{"formula": "orthorhombic AgSrGe", "sg": "#44", "xc": "DFT-r2SCAN", "plasma energy ħω_p [eV]": 2.66, "rms band velocity at the Fermi level [×10⁵ m/s]": 4.54, "product of resistivity and mean free path [×10⁻¹⁶ Ω m²]": 36.8, "lowest plasma frequency ωp [eV]": 2.53, "ωp,max [eV]": 2.77, "resistivity scaling figure of merit ρλ for the best axis [×10⁻¹⁶ Ω m²]": 27.9}
{"formula": "Ti3MoSn2", "sg": "Cmmm", "xc": "DFT-r2SCAN", "plasma energy ħω_p [eV]": 2.56, "rms band velocity at the Fermi level [×10⁵ m/s]": 2.93, "product of resistivity and mean free path [×10⁻¹⁶ Ω m²]": 23.7, "lowest plasma frequency ωp [eV]": 2.34, "ωp,max [eV]": 2.91, "resistivity scaling figure of merit ρλ for the best axis [×10⁻¹⁶ Ω m²]": 19.7}
{"formula": "TiGeSi", "sg": "Cmcm", "xc": "DFT-r2SCAN", "plasma energy ħω_p [eV]": 3.03, "rms band velocity at the Fermi level [×10⁵ m/s]": 4.74, "product of resistivity and mean free path [×10⁻¹⁶ Ω m²]": 26.4, "lowest plasma frequency ωp [eV]": 2.00, "ωp,max [eV]": 3.55, "resistivity scaling figure of merit ρλ for the best axis [×10⁻¹⁶ Ω m²]": 19.8}
{"formula": "monoclinic Sn3Ag2YSe6", "sg": "#12", "xc": "r²SCAN+rVV10", "plasma energy ħω_p [eV]": 2.40, "rms band velocity at the Fermi level [×10⁵ m/s]": 4.10, "product of resistivity and mean free path [×10⁻¹⁶ Ω m²]": 39.2, "lowest plasma frequency ωp [eV]": 2.29, "ωp,max [eV]": 2.47, "resistivity scaling figure of merit ρλ for the best axis [×10⁻¹⁶ Ω m²]": 37.2}